Computed values

We ran HSE06 on a gold substitutional neighboring a selenium substitutional in diamond cubic silicon (No. 227) (minimum-energy configuration at every charge state) and found that its variation in defect formation energy with Fermi level at the top of the valence band, charge state -1, isotropic volume change of -1.5% is 72 meV, its variation in defect formation energy with Fermi level at the top of the valence band, charge state -1, isotropic volume change of +1.5% is -73 meV, its ΔE_form (-1% strain, uniaxial stress ∥ [110], q = -1, EF at VBM, most stable orientation) is -54 meV and its ΔE_form (+1% strain, uniaxial stress ∥ [110], q = -1, EF at VBM, most stable orientation) is -75 meV.
When vanadium (V, which isn't a vacancy) on Si's site next to interstitial H in 4H-SiC (P63mc) (in its lowest form at each charge) is calculated with HSE06 (remark: not checked against measurements), the variation in defect formation energy with Fermi level at the top of the valence band, charge state +1, isotropic volume change of -1.5% is 155 meV, the variation in defect formation energy with Fermi level at the top of the valence band, charge state +1, isotropic volume change of +1.5% is -156 meV, the change in defect formation energy at -2% biaxial strain in the (001) plane for charge state +1, with the Fermi level at the VBM is 553 meV, the change in defect formation energy at +2% biaxial strain in the (001) plane for charge state +1, with the Fermi level at the VBM is -346 meV, the ΔE_form (-1% strain, uniaxial stress ∥ [100], q = +1, EF at VBM, most stable orientation) is 152 meV and the ΔE_form (+1% strain, uniaxial stress ∥ [100], q = +1, EF at VBM, most stable orientation) is -61 meV.
When C on O's site next to Ca on Hf's site in monoclinic HfO2 (P21/c) (in its lowest form at each charge) is calculated with HSE06 (remark: the pair may not be bound; the supercell may bias an open shell's anisotropy; not checked against measurements), the variation in defect formation energy with Fermi level at the top of the valence band, charge state -3, isotropic volume change of -1.5% is 338 meV, the variation in defect formation energy with Fermi level at the top of the valence band, charge state -3, isotropic volume change of +1.5% is -302 meV, the change in defect formation energy at -2% biaxial strain in the (001) plane for charge state -3, with the Fermi level at the VBM is 796 meV, the change in defect formation energy at +2% biaxial strain in the (001) plane for charge state -3, with the Fermi level at the VBM is -701 meV, the strain-induced shift in formation energy for charge state q = -3 with EF at the valence band maximum, uniaxial stress along [100], ε = -1% is 196 meV and the strain-induced shift in formation energy for charge state q = -3 with EF at the valence band maximum, uniaxial stress along [100], ε = +1% is -197 meV.
When zirconium-site strontium neighboring zirconium-site tantalum in monoclinic zirconia (minimum-energy configuration at every charge state) is calculated with HSE06 (remark: not checked against measurements), the variation in defect formation energy with Fermi level at the top of the valence band, charge state -1, isotropic volume change of -1.5% is 160 meV, the variation in defect formation energy with Fermi level at the top of the valence band, charge state -1, isotropic volume change of +1.5% is -164 meV, the change in defect formation energy at -2% biaxial strain in the (001) plane for charge state -1, with the Fermi level at the VBM is 384 meV, the change in defect formation energy at +2% biaxial strain in the (001) plane for charge state -1, with the Fermi level at the VBM is -391 meV, the strain-induced shift in formation energy for charge state q = -1 with EF at the valence band maximum, uniaxial stress along [100], ε = -1% is 87 meV and the strain-induced shift in formation energy for charge state q = -1 with EF at the valence band maximum, uniaxial stress along [100], ε = +1% is -94 meV.
We ran HSE06 on Al on Ge's site next to F on O's site in alpha-quartz GeO2 (P3121) (in its lowest form at each charge) (remark: the supercell may bias an open shell's anisotropy; not checked against measurements) and found that its variation in defect formation energy with Fermi level at the top of the valence band, charge state +1, isotropic volume change of -1.5% is 6 meV, its variation in defect formation energy with Fermi level at the top of the valence band, charge state +1, isotropic volume change of +1.5% is -8 meV, its change in defect formation energy at -2% biaxial strain in the (001) plane for charge state +1, with the Fermi level at the VBM is 11 meV, its change in defect formation energy at +2% biaxial strain in the (001) plane for charge state +1, with the Fermi level at the VBM is 0 meV, its ΔE_form (-1% strain, uniaxial stress ∥ [100], q = +1, EF at VBM, most stable orientation) is -6 meV and its ΔE_form (+1% strain, uniaxial stress ∥ [100], q = +1, EF at VBM, most stable orientation) is -3 meV.
We ran HSE06 on a selenium substitutional in diamond-cubic germanium (No. 227) (minimum-energy configuration at every charge state) and found that its variation in defect formation energy with Fermi level at the top of the valence band, charge state +2, isotropic volume change of -1.5% is 64 meV, its variation in defect formation energy with Fermi level at the top of the valence band, charge state +2, isotropic volume change of +1.5% is -62 meV, its change in defect formation energy at -2% biaxial strain in the (001) plane for charge state +2, with the Fermi level at the VBM is 300 meV, its change in defect formation energy at +2% biaxial strain in the (001) plane for charge state +2, with the Fermi level at the VBM is 235 meV, its strain-induced shift in formation energy for charge state q = +2 with EF at the valence band maximum, uniaxial stress along [110], ε = -1% is 161 meV and its strain-induced shift in formation energy for charge state q = +2 with EF at the valence band maximum, uniaxial stress along [110], ε = +1% is 59 meV.
When nitrogen-site carbon neighboring the nitrogen vacancy in sinoite (disilicon dinitride oxide) (minimum-energy configuration at every charge state) is calculated with HSE06 (remark: the pair may not be bound; not checked against measurements), the variation in defect formation energy with Fermi level at the top of the valence band, charge state -2, isotropic volume change of -1.5% is 112 meV, the variation in defect formation energy with Fermi level at the top of the valence band, charge state -2, isotropic volume change of +1.5% is -100 meV, the change in defect formation energy at -2% biaxial strain in the (001) plane for charge state -2, with the Fermi level at the VBM is -90 meV, the change in defect formation energy at +2% biaxial strain in the (001) plane for charge state -2, with the Fermi level at the VBM is 130 meV, the strain-induced shift in formation energy for charge state q = -2 with EF at the valence band maximum, uniaxial stress along [100], ε = -1% is 38 meV and the strain-induced shift in formation energy for charge state q = -2 with EF at the valence band maximum, uniaxial stress along [100], ε = +1% is -56 meV.
When boron-site carbon neighboring nitrogen-site carbon in c-boron nitride (minimum-energy configuration at every charge state) is calculated with HSE06 (remark: not checked against measurements), the variation in defect formation energy with Fermi level at the top of the valence band, charge state +1, isotropic volume change of -1.5% is 24 meV, the variation in defect formation energy with Fermi level at the top of the valence band, charge state +1, isotropic volume change of +1.5% is -25 meV, the ΔEf at -2% biaxial strain in the (001) plane, lowest-energy defect orientation, q = +1, EF = E_VBM is 57 meV, the ΔEf at +2% biaxial strain in the (001) plane, lowest-energy defect orientation, q = +1, EF = E_VBM is 58 meV, the ΔE_form (-1% strain, uniaxial stress ∥ [110], q = +1, EF at VBM, most stable orientation) is 27 meV and the ΔE_form (+1% strain, uniaxial stress ∥ [110], q = +1, EF at VBM, most stable orientation) is 17 meV.
When silicon-site boron neighboring silicon-site phosphorus in zircon-type hafnium silicate (minimum-energy configuration at every charge state) is calculated with HSE06 (remark: the supercell may bias an open shell's anisotropy; not checked against measurements), the variation in defect formation energy with Fermi level at the top of the valence band, charge state +1, isotropic volume change of -1.5% is -165 meV, the variation in defect formation energy with Fermi level at the top of the valence band, charge state +1, isotropic volume change of +1.5% is 153 meV, the change in defect formation energy at -2% biaxial strain in the (001) plane for charge state +1, with the Fermi level at the VBM is -133 meV, the change in defect formation energy at +2% biaxial strain in the (001) plane for charge state +1, with the Fermi level at the VBM is 31 meV, the ΔE_form (-1% strain, uniaxial stress ∥ [100], q = +1, EF at VBM, most stable orientation) is -56 meV and the ΔE_form (+1% strain, uniaxial stress ∥ [100], q = +1, EF at VBM, most stable orientation) is -18 meV.
When Cu on Zn's site next to Si on Zn's site in wurtzite ZnO (P63mc) (in its lowest form at each charge) is calculated with HSE06 (remark: not checked against measurements), the variation in defect formation energy with Fermi level at the top of the valence band, charge state +1, isotropic volume change of -1.5% is 4 meV, the variation in defect formation energy with Fermi level at the top of the valence band, charge state +1, isotropic volume change of +1.5% is -13 meV, the change in defect formation energy at -2% biaxial strain in the (001) plane for charge state +1, with the Fermi level at the VBM is 15 meV, the change in defect formation energy at +2% biaxial strain in the (001) plane for charge state +1, with the Fermi level at the VBM is -74 meV, the ΔE_form (-1% strain, uniaxial stress ∥ [100], q = +1, EF at VBM, most stable orientation) is 7 meV and the ΔE_form (+1% strain, uniaxial stress ∥ [100], q = +1, EF at VBM, most stable orientation) is -14 meV.
We ran HSE06 on boron-site beryllium neighboring the boron vacancy in zinc-blende boron arsenide (minimum-energy configuration at every charge state) (remark: the spin is unsure; not checked against measurements) and found that its variation in defect formation energy with Fermi level at the top of the valence band, charge state -1, isotropic volume change of -1.5% is 23 meV, its variation in defect formation energy with Fermi level at the top of the valence band, charge state -1, isotropic volume change of +1.5% is -34 meV, its ΔEf at -2% biaxial strain in the (001) plane, lowest-energy defect orientation, q = -1, EF = E_VBM is -492 meV, its ΔEf at +2% biaxial strain in the (001) plane, lowest-energy defect orientation, q = -1, EF = E_VBM is -481 meV, its ΔE_form (-1% strain, uniaxial stress ∥ [110], q = -1, EF at VBM, most stable orientation) is -236 meV and its ΔE_form (+1% strain, uniaxial stress ∥ [110], q = -1, EF at VBM, most stable orientation) is -120 meV.
We ran HSE06 on C on O's site next to Ca on Al's site in α-Al2O3 (R-3c) (in its lowest form at each charge) (remark: not checked against measurements) and found that its variation in defect formation energy with Fermi level at the top of the valence band, charge state +1, isotropic volume change of -1.5% is 444 meV, its variation in defect formation energy with Fermi level at the top of the valence band, charge state +1, isotropic volume change of +1.5% is -444 meV, its change in defect formation energy at -2% biaxial strain in the (001) plane for charge state +1, with the Fermi level at the VBM is 725 meV, its change in defect formation energy at +2% biaxial strain in the (001) plane for charge state +1, with the Fermi level at the VBM is -541 meV, its ΔE_form (-1% strain, uniaxial stress ∥ [100], q = +1, EF at VBM, most stable orientation) is 110 meV and its ΔE_form (+1% strain, uniaxial stress ∥ [100], q = +1, EF at VBM, most stable orientation) is -131 meV.
When aluminum-site scandium neighboring the nitrogen vacancy in wurtzite aluminum nitride (No. 186) (minimum-energy configuration at every charge state) is calculated with HSE06 (remark: not checked against measurements), the variation in defect formation energy with Fermi level at the top of the valence band, charge state -1, isotropic volume change of -1.5% is 116 meV, the variation in defect formation energy with Fermi level at the top of the valence band, charge state -1, isotropic volume change of +1.5% is -123 meV, the change in defect formation energy at -2% biaxial strain in the (001) plane for charge state -1, with the Fermi level at the VBM is 406 meV, the change in defect formation energy at +2% biaxial strain in the (001) plane for charge state -1, with the Fermi level at the VBM is -484 meV, the ΔE_form (-1% strain, uniaxial stress ∥ [100], q = -1, EF at VBM, most stable orientation) is 66 meV and the ΔE_form (+1% strain, uniaxial stress ∥ [100], q = -1, EF at VBM, most stable orientation) is -115 meV.
We ran HSE06 on hafnium-site magnesium neighboring zirconium-site yttrium in ordered Hf0.5Zr0.5O2 (No. 7) (ordered alloy, lowest-energy configuration for each charge state) (remark: the pair may not be bound; not checked against measurements) and found that its variation in defect formation energy with Fermi level at the top of the valence band, charge state -3, isotropic volume change of -1.5% is 205 meV, its variation in defect formation energy with Fermi level at the top of the valence band, charge state -3, isotropic volume change of +1.5% is -197 meV, its change in defect formation energy at -2% biaxial strain in the (001) plane for charge state -3, with the Fermi level at the VBM is 260 meV, its change in defect formation energy at +2% biaxial strain in the (001) plane for charge state -3, with the Fermi level at the VBM is -299 meV, its strain-induced shift in formation energy for charge state q = -3 with EF at the valence band maximum, uniaxial stress along [100], ε = -1% is -24 meV and its strain-induced shift in formation energy for charge state q = -3 with EF at the valence band maximum, uniaxial stress along [100], ε = +1% is 15 meV.
We ran HSE06 on gallium-site tin neighboring a hydrogen interstitial defect in wurtzite gallium nitride (minimum-energy configuration at every charge state) (remark: not checked against measurements) and found that its ΔE^f (q = 0, hydrostatic, ΔV/V0 = -1.5%) is 178 meV, its ΔE^f (q = 0, hydrostatic, ΔV/V0 = +1.5%) is -171 meV, its E_form(ε_biax = -2%) − E_form(ε_biax = 0), (001) plane, q = 0 is 306 meV, its E_form(ε_biax = +2%) − E_form(ε_biax = 0), (001) plane, q = 0 is -293 meV, its formation enthalpy change of the defect in charge state 0 with uniaxial loading along [100] to -1% strain, preferred orientation is 47 meV and its formation enthalpy change of the defect in charge state 0 with uniaxial loading along [100] to +1% strain, preferred orientation is -59 meV.
We ran HSE06 on aluminum-site hafnium neighboring lanthanum-site strontium in rhombohedral lanthanum aluminate (minimum-energy configuration at every charge state) (remark: rough, as the host's stress is far from linear; the supercell may bias an open shell's anisotropy; not checked against measurements) and found that its variation in defect formation energy with Fermi level at the top of the valence band, charge state +1, isotropic volume change of -1.5% is 316 meV, its variation in defect formation energy with Fermi level at the top of the valence band, charge state +1, isotropic volume change of +1.5% is -304 meV, its change in defect formation energy at +2% biaxial strain in the (001) plane for charge state +1, with the Fermi level at the VBM is -581 meV, its ΔE_form (-1% strain, uniaxial stress ∥ [100], q = +1, EF at VBM, most stable orientation) is 139 meV and its ΔE_form (+1% strain, uniaxial stress ∥ [100], q = +1, EF at VBM, most stable orientation) is -66 meV.
We ran HSE06 on oxygen-site carbon neighboring indium-site titanium in cubic indium oxide (minimum-energy configuration at every charge state) (remark: not checked against measurements) and found that its variation in defect formation energy with Fermi level at the top of the valence band, charge state +1, isotropic volume change of -1.5% is -48 meV, its variation in defect formation energy with Fermi level at the top of the valence band, charge state +1, isotropic volume change of +1.5% is 42 meV, its ΔEf at -2% biaxial strain in the (001) plane, lowest-energy defect orientation, q = +1, EF = E_VBM is -176 meV, its ΔEf at +2% biaxial strain in the (001) plane, lowest-energy defect orientation, q = +1, EF = E_VBM is -24 meV, its ΔE_form (-1% strain, uniaxial stress ∥ [110], q = +1, EF at VBM, most stable orientation) is -57 meV and its ΔE_form (+1% strain, uniaxial stress ∥ [110], q = +1, EF at VBM, most stable orientation) is -25 meV.
When gallium-site yttrium in ZB gallium arsenide (minimum-energy configuration at every charge state) is calculated with HSE06, the ΔE^f (q = 0, hydrostatic, ΔV/V0 = -1.5%) is 143 meV, the ΔE^f (q = 0, hydrostatic, ΔV/V0 = +1.5%) is -138 meV, the E_form(ε_biax = -2%) − E_form(ε_biax = 0), (001) plane, q = 0 is 201 meV, the E_form(ε_biax = +2%) − E_form(ε_biax = 0), (001) plane, q = 0 is -227 meV, the change in defect formation energy at -1% strain under uniaxial stress along [110], charge state 0 is 49 meV and the change in defect formation energy at +1% strain under uniaxial stress along [110], charge state 0 is -56 meV.
We ran HSE06 on nitrogen-site carbon neighboring nitrogen-site carbon in beta-silicon nitride (minimum-energy configuration at every charge state) (remark: the pair may not be bound; not checked against measurements) and found that its variation in defect formation energy with Fermi level at the top of the valence band, charge state -2, isotropic volume change of -1.5% is 184 meV, its variation in defect formation energy with Fermi level at the top of the valence band, charge state -2, isotropic volume change of +1.5% is -184 meV, its change in defect formation energy at -2% biaxial strain in the (001) plane for charge state -2, with the Fermi level at the VBM is 234 meV, its change in defect formation energy at +2% biaxial strain in the (001) plane for charge state -2, with the Fermi level at the VBM is -268 meV, its ΔE_form (-1% strain, uniaxial stress ∥ [100], q = -2, EF at VBM, most stable orientation) is -84 meV and its ΔE_form (+1% strain, uniaxial stress ∥ [100], q = -2, EF at VBM, most stable orientation) is -102 meV.
When phosphorus-site tin in 3C-gallium phosphide (minimum-energy configuration at every charge state) is calculated with HSE06 (remark: the spin is unsure; not checked against measurements), the variation in defect formation energy with Fermi level at the top of the valence band, charge state +1, isotropic volume change of -1.5% is 139 meV, the variation in defect formation energy with Fermi level at the top of the valence band, charge state +1, isotropic volume change of +1.5% is -136 meV, the ΔEf at -2% biaxial strain in the (001) plane, lowest-energy defect orientation, q = +1, EF = E_VBM is 172 meV, the ΔEf at +2% biaxial strain in the (001) plane, lowest-energy defect orientation, q = +1, EF = E_VBM is -129 meV, the ΔE_form (-1% strain, uniaxial stress ∥ [110], q = +1, EF at VBM, most stable orientation) is 84 meV and the ΔE_form (+1% strain, uniaxial stress ∥ [110], q = +1, EF at VBM, most stable orientation) is -57 meV.
We ran HSE06 on P on Te's site in ZnTe (F-43m) (in its lowest form at each charge) (remark: not checked against measurements) and found that its variation in defect formation energy with Fermi level at the top of the valence band, charge state -1, isotropic volume change of -1.5% is -96 meV, its variation in defect formation energy with Fermi level at the top of the valence band, charge state -1, isotropic volume change of +1.5% is 91 meV, its change in defect formation energy at -2% biaxial strain in the (001) plane for charge state -1, with the Fermi level at the VBM is -179 meV, its change in defect formation energy at +2% biaxial strain in the (001) plane for charge state -1, with the Fermi level at the VBM is 15 meV, its strain-induced shift in formation energy for charge state q = -1 with EF at the valence band maximum, uniaxial stress along [110], ε = -1% is -77 meV and its strain-induced shift in formation energy for charge state q = -1 with EF at the valence band maximum, uniaxial stress along [110], ε = +1% is 3 meV.
We ran HSE06 on indium-site silicon neighboring a hydrogen interstitial defect in zinc-blende indium phosphide (No. 216) (minimum-energy configuration at every charge state) and found that its ΔE^f (q = 0, hydrostatic, ΔV/V0 = -1.5%) is -92 meV, its ΔE^f (q = 0, hydrostatic, ΔV/V0 = +1.5%) is 83 meV, its ΔEf at -2% biaxial strain in the (001) plane, lowest-energy defect orientation, q = 0 is -112 meV, its ΔEf at +2% biaxial strain in the (001) plane, lowest-energy defect orientation, q = 0 is 104 meV, its formation enthalpy change of the defect in charge state 0 with uniaxial loading along [110] to -1% strain, preferred orientation is -30 meV and its formation enthalpy change of the defect in charge state 0 with uniaxial loading along [110] to +1% strain, preferred orientation is 22 meV.
We ran HSE06 on Al on Y's site next to a vacancy of O in cubic Y2O3 (Ia-3) (in its lowest form at each charge) (remark: not checked against measurements) and found that its ΔE^f (q = 0, hydrostatic, ΔV/V0 = -1.5%) is -123 meV, its ΔE^f (q = 0, hydrostatic, ΔV/V0 = +1.5%) is 105 meV, its ΔEf at -2% biaxial strain in the (001) plane, lowest-energy defect orientation, q = 0 is -235 meV, its ΔEf at +2% biaxial strain in the (001) plane, lowest-energy defect orientation, q = 0 is 40 meV, its formation enthalpy change of the defect in charge state 0 with uniaxial loading along [110] to -1% strain, preferred orientation is -61 meV and its formation enthalpy change of the defect in charge state 0 with uniaxial loading along [110] to +1% strain, preferred orientation is 6 meV.
We ran HSE06 on an aluminum substitutional neighboring a magnesium substitutional in C (carbon) (No. 227) (minimum-energy configuration at every charge state) and found that its variation in defect formation energy with Fermi level at the top of the valence band, charge state -1, isotropic volume change of -1.5% is 732 meV, its variation in defect formation energy with Fermi level at the top of the valence band, charge state -1, isotropic volume change of +1.5% is -721 meV, its ΔEf at -2% biaxial strain in the (001) plane, lowest-energy defect orientation, q = -1, EF = E_VBM is 1571 meV, its ΔEf at +2% biaxial strain in the (001) plane, lowest-energy defect orientation, q = -1, EF = E_VBM is -1950 meV, its ΔE_form (-1% strain, uniaxial stress ∥ [110], q = -1, EF at VBM, most stable orientation) is 201 meV and its ΔE_form (+1% strain, uniaxial stress ∥ [110], q = -1, EF at VBM, most stable orientation) is -648 meV.
We ran HSE06 on Li on Ga's site next to Si on Ga's site in beta-Ga2O3 (C2/m) (in its lowest form at each charge) (remark: the supercell may bias an open shell's anisotropy; not checked against measurements) and found that its ΔE^f (q = 0, hydrostatic, ΔV/V0 = -1.5%) is -51 meV, its ΔE^f (q = 0, hydrostatic, ΔV/V0 = +1.5%) is 39 meV, its E_form(ε_biax = -2%) − E_form(ε_biax = 0), (001) plane, q = 0 is -38 meV, its E_form(ε_biax = +2%) − E_form(ε_biax = 0), (001) plane, q = 0 is -48 meV, its change in defect formation energy at -1% strain under uniaxial stress along [100], charge state 0 is 24 meV and its change in defect formation energy at +1% strain under uniaxial stress along [100], charge state 0 is -28 meV.
We ran HSE06 on tin-site gold in rutile tin dioxide (minimum-energy configuration at every charge state) (remark: not checked against measurements) and found that its variation in defect formation energy with Fermi level at the top of the valence band, charge state +1, isotropic volume change of -1.5% is -71 meV, its variation in defect formation energy with Fermi level at the top of the valence band, charge state +1, isotropic volume change of +1.5% is 65 meV, its change in defect formation energy at -2% biaxial strain in the (001) plane for charge state +1, with the Fermi level at the VBM is -164 meV, its change in defect formation energy at +2% biaxial strain in the (001) plane for charge state +1, with the Fermi level at the VBM is 130 meV, its strain-induced shift in formation energy for charge state q = +1 with EF at the valence band maximum, uniaxial stress along [100], ε = -1% is -19 meV and its strain-induced shift in formation energy for charge state q = +1 with EF at the valence band maximum, uniaxial stress along [100], ε = +1% is 12 meV.
When Ta on Ga's site in CuAu-I ordered InGaAs2 (P-4m2) (an ordered alloy, in its lowest form at each charge) is calculated with HSE06 (remark: not checked against measurements), the variation in defect formation energy with Fermi level at the top of the valence band, charge state +1, isotropic volume change of -1.5% is 48 meV, the variation in defect formation energy with Fermi level at the top of the valence band, charge state +1, isotropic volume change of +1.5% is -46 meV, the change in defect formation energy at -2% biaxial strain in the (001) plane for charge state +1, with the Fermi level at the VBM is 184 meV, the change in defect formation energy at +2% biaxial strain in the (001) plane for charge state +1, with the Fermi level at the VBM is -140 meV, the strain-induced shift in formation energy, uniaxial stress along tetragonal [100], -1% strain, q = +1, EF = E_VBM is 82 meV and the strain-induced shift in formation energy, uniaxial stress along tetragonal [100], +1% strain, q = +1, EF = E_VBM is -9 meV.
We ran HSE06 on zinc-site copper in cubic zinc selenide (minimum-energy configuration at every charge state) (remark: not checked against measurements) and found that its variation in defect formation energy with Fermi level at the top of the valence band, charge state -1, isotropic volume change of -1.5% is -28 meV, its variation in defect formation energy with Fermi level at the top of the valence band, charge state -1, isotropic volume change of +1.5% is 25 meV, its ΔEf at -2% biaxial strain in the (001) plane, lowest-energy defect orientation, q = -1, EF = E_VBM is -93 meV, its ΔEf at +2% biaxial strain in the (001) plane, lowest-energy defect orientation, q = -1, EF = E_VBM is -72 meV, its ΔE_form (-1% strain, uniaxial stress ∥ [110], q = -1, EF at VBM, most stable orientation) is -53 meV and its ΔE_form (+1% strain, uniaxial stress ∥ [110], q = -1, EF at VBM, most stable orientation) is -19 meV.
When copper-site magnesium neighboring the copper vacancy in Cu2O (cuprous oxide) (No. 224) (minimum-energy configuration at every charge state) is calculated with HSE06 (remark: not checked against measurements), the ΔE^f (q = 0, hydrostatic, ΔV/V0 = -1.5%) is -209 meV, the ΔE^f (q = 0, hydrostatic, ΔV/V0 = +1.5%) is 185 meV, the ΔEf at -2% biaxial strain in the (001) plane, lowest-energy defect orientation, q = 0 is -215 meV, the ΔEf at +2% biaxial strain in the (001) plane, lowest-energy defect orientation, q = 0 is 19 meV, the formation enthalpy change of the defect in charge state 0 with uniaxial loading along [110] to -1% strain, preferred orientation is -68 meV and the formation enthalpy change of the defect in charge state 0 with uniaxial loading along [110] to +1% strain, preferred orientation is 4 meV.